Calculated properties

Er3Ni19B10 [C2/m]; r2SCAN meta-GGA; worst-axis resistivity scaling figure of merit ρ_0 × λ: 25.9 ×10⁻¹⁶ Ω m²
Ca2YIn [P4mm]; r2SCAN meta-GGA; elastic stiffness C11: 55.2 GPa; elastic stiffness C12: 6.4 GPa; elastic stiffness C13: 25.5 GPa; elastic stiffness C33: 36.6 GPa; elastic stiffness C44: 26.9 GPa; elastic stiffness C66: 20.1 GPa
Ta3V3B4 [Amm2]; r2SCAN meta-GGA; elastic stiffness C11: 495 GPa; elastic stiffness C12: 153 GPa; elastic stiffness C13: 151 GPa; elastic stiffness C22: 535 GPa; elastic stiffness C23: 156 GPa; elastic stiffness C33: 506 GPa
BaPbF6 [R-3m]; r2SCAN shifted to the HSE06 gap; refractive index in the long-wavelength limit: 1.57; high-frequency dielectric constant: 2.48; n at 589 nm: 1.59; birefringence in the long-wavelength limit: 0.049; refractive-index anisotropy at 589 nm: 0.051; Abbe no.: 51
CaPd4Ag2 [I4/mmm]; r2SCAN meta-GGA; ⟨V_Bader⟩(Ca): 13.2 Å^3; ⟨V_Bader⟩(Pd): 19.4 Å^3; ⟨V_Bader⟩(Ag): 16.6 Å^3
CaAgSn2Se4 [P2/m]; r2SCAN+rVV10; electric field gradient (EFG) V_zz at silver nuclei: 0.61 ×10²¹ V/m²; η_Q(Ag): 0.55; electric field gradient (EFG) V_zz at calcium nuclei: 0.31 ×10²¹ V/m²; η_Q(Ca): 0.29; Ca NQCC (absolute value): 0.303 MHz; highest Ca NQR frequency: 0.064 MHz
stannite Cu2HgSnTe4; r2SCAN+rVV10; Cu 3d orbital occupancy per atom: 9.8; mean energy of the filled copper 3d states measured from the Fermi level: -2.46 eV; Hg 5d orbital occupancy per atom: 10; mean energy of the filled mercury 5d states measured from the Fermi level: -7.43 eV; Sn 5s orbital occupancy per atom: 1.4; mean energy of the filled tin 5s states measured from the Fermi level: -8.37 eV
Y3SbS6 [Cmc21]; r2SCAN meta-GGA; Y 4d orbital occupancy per atom: 1.7; Sb 5s orbital occupancy per atom: 1.9; DOS-weighted average of E − E_VBM over occupied Sb 5s states: -8.30 eV; Sb 5p orbital occupancy per atom: 2.3; S 3p orbital occupancy per atom: 4.7; DOS-weighted average of E − E_VBM over occupied S 3p states: -2.60 eV